First-principles data

At the r2SCAN+rVV10 level, the reaction Al-O + HCl → Al-Cl + H-O of one molecule with one Al-O bond in amorphous Al3O3N (at one 1.83 Å bond picked as typical, with the attacked Al bonded to 4 O and 1 N, and the leaving O to 3 Al at angles of 114° and 129° to the bond, before the molecule comes) (remark: a learned potential made the glass) shows a q_Bader(attacked Al) of 2.49 e and a leaving O Bader charge of -1.67 e.